Calculated properties

Crystal	Symmetry	Method	Result
Zn4Ga5Al2	C2/m	r²SCAN	3p-projected electron count per Al site in the occupied bands 2.5; centroid of the occupied Al 3p PDOS (EF = 0) -4.29 eV
Nb4MoRu	P4/mmm	r²SCAN	electric field gradient (EFG) Vzz at molybdenum nuclei 0.30 ×10²¹ V/m²; quadrupole asymmetry parameter for molybdenum 0.00; modulus of the molybdenum nuclear quadrupole coupling e²Qq/h 0.157 MHz; highest Mo NQR frequency 0.047 MHz; electric field gradient (EFG) Vzz at ruthenium nuclei -5.29 ×10²¹ V/m²; quadrupole asymmetry parameter for ruthenium 0.00
rhombohedral Co7 Cu2 Y3	R-3m, rhombohedral	r²SCAN	d ln M/d ln V 0.82; B 119 GPa
Ge2ON2	Cc	r²SCAN	elastic constant C46 -10.5 GPa
CsAgSrCl4	P21/m	r²SCAN+rVV10	electron effective mass for density of states calculations 0.46 m_e; NC (300 K) 7.8e+18 cm⁻³; gap to the next-higher conduction band 1.17 eV; hole effective mass mp* 2.2 m_e; valence-band density-of-states effective mass 5.4 m_e; Nv at 300 K 3.1e+20 cm⁻³
rhombohedral Ga1 Na1 Nb1 O12 P3	R3c, rhombohedral	r²SCAN shifted to the HSE06 gap	ordinary refractive index at 589 nm 1.76; refractive index nc at 589 nm 1.77
triclinic C9H7BN10	P-1, triclinic	r²SCAN+rVV10	ΔEf 0.13 eV atom⁻¹
monoclinic Cu1 F7 Tc1	C2/c, monoclinic	r²SCAN	average volume per atom 15.2 Å^3/atom